Calculated properties

We ran r2SCAN on HSE06 geometries on an interstitial F atom neighboring an interstitial H atom in monoclinic ZrO2 (charge +1, spin 1/2, about C1 symmetry, nucleus: Zr with 7 O at 2.06 to 2.33 Å and 1 F at 2.25 Å, 2.23 Å from the atom with the most spin) (remark: the isotropic part is numerically unsure by about 3 MHz; the isotropic part lacks core polarization; in a test radical the isotropic part was over 25% off the all-electron value) and found that its isotropic ⁹¹Zr HFCC is 3.68 MHz.